* L12 NbRu3, Ag on the Ru site (Ag_Ru), site fraction 1/24: PET-OMat-S (machine-learned potential) substitution energy E_sub 0.83 eV
* (110) Al2 Lu1 Ni1 surface (space group Cmcm), 11.1 Å thick film: r2SCAN meta-GGA average nearest-neighbor distance 2.478 Å, distance between the top and bottom atomic planes of the slab 9.902 Å, minimum distance between any two atoms 2.333 Å
* C3 Ge2 Sn5 (space group P3m1), neutral vacancy on the Sn sublattice (V_Sn) (site 1 of 5), calculated in a cell of 30 atoms: optB88-vdW D(E) averaged from about 0.4 eV below to about 0.4 eV above E_F 0.261 states/eV per atom
* Fe4CoAl (space group P4/mmm), (101) surface, 10.7 Å film: BEEF-vdW electron work function 4.29 eV
* C6 Cr23 (space group Fm-3m), N on the C site (N_C), site fraction 1/6: SCAN (remark: doubtful: it includes the strain energy of another functional's geometry) substitution energy E_sub -0.40 eV
* La1 O6 Sr1 Ti2 (space group Pmn21), C on the O site (C_O) (site 3 of 4), site fraction 1/24: DFT (PBEsol) substitution energy E_sub 6.00 eV
* (11-20) Mg1 Sn4 Te5 surface (space group R-3m), 8.8 Å thick film: r2SCAN meta-GGA calculated min. direct gap 1.226 eV
* ordered InTe0.25S0.75 (space group Pm), neutral vacancy on the S sublattice (V_S) (site 2 of 3), calculated in a cell of 32 atoms: DFT (PBEsol) calculated electronic gap between occupied and empty levels 0.162 eV